gas-phase reaction HfH2Cl2 + H2 → HfH3Cl + HCl / ωB97X-D3(BJ) / Hf-H distance (new bond in the first product): 1.85 Å / Hf-H Mayer bond order (new bond in the first product): 0.97 / Hirshfeld charge on the Hf in the first product: 0.72 e / H-Cl distance (new bond in the second product): 1.28 Å / H-Cl Mayer bond order (new bond in the second product): 0.99
alpha-quartz SiO2 [P3_221], Al_{Si}–S_{O} complex, charge +2, spin 1/2, about C1 symmetry, nucleus: Al with 4 O at 1.66 to 1.92 Å and 1 Si at 2.62 Å, part of the defect, 3.57 Å from the atom with the most spin / DD-PBE0 on HSE06 geometries / net spin on the atom (in its Voronoi cell): 0.000 electrons
pristine Ru(0001) slab, band of the wag of CH2 bonded to C and three Ru (one mode per cell) at the reacting site before the step Et* → CH2=CH2* + H* (earlier: Et is adsorbed alone), 1.0 nm² cell / r2SCAN+rVV10 (remark: such values missed their lab check in r2SCAN+rVV10) / harmonic wavenumber: 1373 cm-1 / harmonic wavenumber with D in place of H: 1039 cm-1
monoclinic HfO2 [P2_1/c], In_{Hf}–Mg_{Hf} complex, in its lowest form at each charge / r2SCAN meta-GGA (remark: not checked against measurements) / lowest principal value of the elastic dipole (positive if it expands the crystal) (charge -1, Fermi level at the valence band top): -3.0 eV / middle principal value of the elastic dipole (positive if it expands the crystal) (charge -1, Fermi level at the valence band top): 2.9 eV / highest principal value of the elastic dipole (positive if it expands the crystal) (charge -1, Fermi level at the valence band top): 11.4 eV
gas-phase dissociative ionization e⁻ + SeH(OSiMe3) → SeH⁺ + OSiMe3 + 2 e⁻ / r2SCAN-D4//ωB97X-D3(BJ) (remark: not checked against measurements) / thermochemical threshold energy at 0 K: 12.33 eV
amorphous In-Ga oxide (In:Ga = 3:1), O atom (neighbours Ga at 1.96 Å (which has 5 O), In at 2.22 Å (4 O), In at 2.25 Å (6 O), In at 2.27 Å (5 O); 2.55 Å from the defect) at an O vacancy holding one H (charge -1; as H on metal; the missing O was bonded to 3 In and 1 Ga; nearest metals In at 2.1 Å, In at 2.2 Å, Ga at 2.5 Å, In at 2.7 Å and In at 3.6 Å) / r2SCAN ΔSCF (remark: not checked against measurements; a learned potential made the glass; it may ionize in a larger cell; metals trap two of the electrons, and in HSE06 such forms are almost never as stable as charge +1; without the cell's charged background, about 0.2 eV higher per unit of positive charge) / core-level O 1s binding-energy shift (relative to its element's mean in the defect-free film): 0.41 eV
H-passivated GaN(0001), except at the reaction site, reaction H2O(g) + C2H5* → OH* + C2H6(g) (exchange with a surface group; the molecule's H atom bonds to the surface group's C atom, and the rest of the molecule stays on the surface) at a surface Ga atom, H on three top atoms in four, a neighbouring Ga bears H, 1.05 nm² cell / transition-state theory on RPBE//r2SCAN+rVV10 (remark: not checked against measurements) / log10 of the rate of crossing the barrier in s⁻¹ (from the gas at 1 Torr, per free site, 700 °C): 1.7 / log10 of the rate of crossing the barrier in s⁻¹ (from the gas at 1 Torr, per free site, 900 °C): 1.9 / log10 of the rate of crossing the barrier in s⁻¹ (from the gas at 1 Torr, per free site, 1100 °C): 2.0 / log10 of the rate constant of crossing the barrier in s⁻¹ (from the adsorbed state, 700 °C): 8.8 / log10 of the rate constant of crossing the barrier in s⁻¹ (from the adsorbed state, 900 °C): 9.5 / log10 of the rate constant of crossing the barrier in s⁻¹ (from the adsorbed state, 1100 °C): 9.9
abstraction reaction RuH2(PF3)4 + CH3 → RuH(PF3)4 + CH4 in the gas phase / transition-state theory with Eckart tunneling on r2SCAN-D4//ωB97X-D3(BJ) (remark: not checked against measurements; overstated, as the saddle lies below the reactants) / log10 of the rate constant in cm³ molecule⁻¹ s⁻¹ (100 °C, high-pressure limit): -12.3 / log10 of the rate constant in cm³ molecule⁻¹ s⁻¹ (200 °C, high-pressure limit): -12.4 / log10 of the rate constant in cm³ molecule⁻¹ s⁻¹ (300 °C, high-pressure limit): -12.5 / log10 of the rate constant in cm³ molecule⁻¹ s⁻¹ (400 °C, high-pressure limit): -12.5
(100)-oriented Si0.5Ge0.5 with a bare surface (tilted dimers, p(2×2) superstructure), N atom (bonded to 2 H and C, and to Si of the surface) of intact adsorbed aniline, coverage 0.82 per nm² / r2SCAN ΔSCF on r2SCAN+rVV10 geometries (remark: one random arrangement of the alloy) / core-level N 1s binding energy (from the vacuum level of the adsorbate-free surface, calibrated to one measured line): 406.35 eV
cubic CaO [Fm-3m], mode I cleavage on (211), with a stepped cut in a cell of 6.78 × 8.30 Å / HSE06 on r2SCAN geometries (remark: not checked against measurements) / relaxed work of separation (both faces together, for the lowest structure found in r2SCAN): 3.25 J/m²
the sublimation Mg2(C9H20NSi)4(s) → Mg2(C9H20NSi)4(g) (C9H20NSi has SMILES C[Si](C)(C)[N-]C1CCCCC1), molecular crystal, space group P-1, 1 formula unit per primitive cell / PBE0-D4//rev-vdW-DF2 (remark: the same calculation in rev-vdW-DF2 missed its lab check on differences between like compounds) / static sublimation energy (no vibrations): 172.3 kJ/mol / sublimation enthalpy at 298 K: 171.7 kJ/mol / D4 dispersion part of the static sublimation energy: 208.2 kJ/mol
Si-N bond scission by aqueous H3PO4 in SiF3-N(SiH3)2 (a model cluster for Si3N4), 4 further explicit waters, etchant at 1 mol/L, associative path / LC-ωPBE-D3(BJ)/SMD//B3LYP-D4 (remark: this method missed its lab check) / Gibbs energy of the reactant complex relative to the separated reactants (25 °C): 24.5 kJ/mol / Gibbs energy of the first transition state relative to the separated reactants (Si-O forms, 25 °C): 26.2 kJ/mol / Gibbs energy of the first intermediate relative to the separated reactants (adduct, 25 °C): -3.3 kJ/mol / Gibbs energy of the second transition state relative to the separated reactants (H transfer, 25 °C): 26.6 kJ/mol / Gibbs energy of the second intermediate relative to the separated reactants (adduct, 25 °C): 12.7 kJ/mol / Gibbs energy of the third transition state relative to the separated reactants (Si-N breaks, 25 °C): 19.2 kJ/mol
amorphous-phase As2Se3, one CH4 molecule, at one cell's lowest site, centred 2.57 Å from the nearest atom of the undisturbed glass, closest contact H to Se 2.80 Å / r2SCAN+rVV10 (remark: not checked against measurements; a learned potential made the glass) / solution energy (from the free gas, negative if bound): -0.06 eV / zero-point correction to the solution energy: 0.05 eV
anatase TiO2 with 2 Mg for Ti and 4 Sb for Ti in 12 formula units, lowest arrangement found, stress-free, space group P-1 / r2SCAN+rVV10 (remark: not checked against measurements) / shortest lattice constant: 3.843 Å / middle lattice constant: 3.857 Å / longest lattice constant: 9.694 Å / volume per formula unit: 35.92 Å³ / largest displacement from an ideal site: 0.16 Å
reaction Rh(EtCp)(CO)2* → Rh(EtCp)(CO)* + CO* on Rh(111) precovered with 7.6 CO per nm², 1.57 nm² cell / rev-vdW-DF2 / Rh-C distance in the transition state (breaking bond): 2.56 Å / magnitude of the transition state's imaginary frequency (rigid slab): 97 cm-1 / net Bader charge on the adsorbate in the transition state: 0.38 e / zero-point correction to the forward barrier: 0.00 eV
zinc-blende CdS [F-43m], vanadium (V, which isn't a vacancy) on Cd's site / DD-RSH-CAM / distance from the V atom to its nearest neighbour, S (charge +1): 2.37 Å / displacement of the V atom from the lattice site (charge +1): 0.02 Å / distance from the V atom to its nearest neighbour, S (charge 0): 2.49 Å / displacement of the V atom from the lattice site (charge 0): 0.09 Å